formula	case	theory	remark	result
pristine Cu$_{2}$O (111) facet	I atom (bonded to Cu of the surface) of reacted SiH2I2 (split into H2ISi (on Cu and O) and I (on Cu)), coverage 0.81 per nm²	PBEsol ΔSCF on r²SCAN+rVV10 geometries	not checked against measurements; another termination may be more stable; the surface is metastable, as it has a lower form; includes a rearrangement of the slab; other products may be lower	ΔBE(I 3d5/2) vs. I bonded to Si in SiH$_{2}$I$_{2}$(g) -2.22 eV
(2×2)-O_fcc/Ir(111) at θ_O = 0.25	I atom (bonded to Ti, and to 3 Ir of the surface; one of 2 alike) of intact adsorbed TiI4, coverage 0.98 per nm²	RPBE ΔSCF on r²SCAN+rVV10 geometries	not checked against measurements; at best metastable, as a reacted form is lower; a bond of the surface opens	core-level I 3d5/2 binding-energy shift (relative to I bonded to Ti in gaseous titanium tetraiodide, after adding the adsorbate-free surface's work function) -0.81 eV
pristine (0001) facet of β-phase Si$_{3}$N$_{4}$	I atom (bonded to Si of the surface) of reacted SiH2I2 (split into H2ISi (on N and Si) and I (on Si)), coverage 0.67 per nm²	PBEsol ΔSCF on r²SCAN+rVV10 geometries	not checked against measurements; the surface is metastable, as it has a lower form; other products may be lower	ΔBE(I 3d5/2) vs. I bonded to Si in SiH$_{2}$I$_{2}$(g) -1.18 eV
clean ($\bar{1}$11) face of ZrO$_{2}$ in the monoclinic phase	I atom (bonded to Hf) of intact adsorbed HfI4, coverage 0.75 per nm²	r²SCAN ΔSCF on r²SCAN+rVV10 geometries	not checked against measurements	ΔBE(I 3d5/2) vs. I bonded to Hf in HfI$_{4}$(g) -2.42 eV; initial-state contribution to the I 3d5/2 core-level shift relative to I bonded to Hf in gas-phase HfI$_{4}$ -1.43 eV; final-state relaxation contribution to the I 3d5/2 chemical shift from iodine bonded to hafnium in the free HfI$_{4}$ molecule -0.99 eV